First-principles data

crystal; symmetry; functional; remark; magnetic moment per atom [μ_B/atom]
ErGe2Mn2; I4/mmm; r2SCAN+rVV10; 4f moments left out; 0.00